Simulation summary

Within rVV10, WTe2 (space group R3m) is found to have a calculated direct band gap of 0.996 eV.